Computed values

MoF6 adsorbed on Mo(110), with half a layer of O in threefold hollows (2×1), coverage 0.89 per nm², reacted: split into MoF4 (on Mo and O) and 2 × F (on Mo), 2 Mo-F bonds opened | vdW-DF2 (remark: not checked against measurements; other products may be lower) | reaction energy for chemisorption from the gas, with reaction at the surface (negative = exothermic) -2.19 eV
H₂ adsorbed on a freestanding MoS₂ monolayer with one S vacancy per 16 top-layer S sites, coverage 0.72 per nm², reacted: split into 2 × H (on Mo), 1 H-H bond opened | HSE06-D3//r2SCAN+rVV10 (remark: not checked against measurements; other products may be lower) | reaction energy for chemisorption from the gas, with reaction at the surface (negative = exothermic) -0.54 eV
PH₃/Ti(0001), clean surface, coverage 0.84 per nm², reacted: split into P (on Ti) and 3 × H (on Ti), 3 P-H bonds opened | rev-vdW-DF2 (remark: the same calculation in r2SCAN+rVV10 missed its lab check; the program warned about an electronic state) | reaction energy for chemisorption from the gas, with reaction at the surface (negative = exothermic) -5.71 eV
SOCl₂/Rh(111), clean surface, coverage 1.01 per nm², reacted: split into SO (on Rh) and 2 × Cl (on Rh), 2 S-Cl bonds opened | rev-vdW-DF2 (remark: the same calculation in r2SCAN+rVV10 missed its lab check; other products may be lower) | reaction energy for chemisorption from the gas, with reaction at the surface (negative = exothermic) -5.48 eV
O2 adsorbed on bare W(110), coverage 0.88 per nm², reacted: split into 2 × O (on W), 1 O-O bond opened | vdW-DF2 (remark: the same calculation in r2SCAN+rVV10 missed its lab check; other products may be lower) | reaction energy for chemisorption from the gas, with reaction at the surface (negative = exothermic) -8.32 eV
HexSH adsorbed on hydroxylated monoclinic ZrO2(-111), with 4.5 bridging OH per nm², coverage 0.75 per nm², reacted: split into C6H13S (on Zr) and H (on O), 1 S-H bond opened | r2SCAN+rVV10 (remark: not checked against measurements; other products may be lower) | reaction energy for chemisorption from the gas, with reaction at the surface (negative = exothermic) -1.31 eV
AlEt3 adsorbed on amorphous InGaZnO4 with 6.9 OH per nm², coverage 0.86 per nm², reacted: split into AlC4H10 (on O) and C2H5 (on Ga), 1 Al-C bond opened | ωB97M-V//r2SCAN+rVV10 (remark: not checked against measurements; one small patch, and a learned potential made the glass; counts from the monomer, though the vapour can be largely dimers; the surface is metastable, as it has a lower form; other products may be lower) | reaction energy for chemisorption from the gas, with reaction at the surface (negative = exothermic) -2.78 eV
HI/Ru(0001), clean surface, coverage 0.99 per nm², reacted: split into I (on Ru) and H (on Ru), 1 I-H bond opened | r2SCAN+rVV10 (remark: this method missed its lab check; other products may be lower) | reaction energy for chemisorption from the gas, with reaction at the surface (negative = exothermic) -3.50 eV